{"formula": "EtSH adsorbed on bare W(110)", "case": "coverage 0.88 per nm², intact", "xc": "vdW-DF2", "remark": "at best metastable, as a reacted form is lower in r2SCAN+rVV10", "shortest bond length between an S atom of the adsorbate and an W atom of the surface [Å]": 2.53}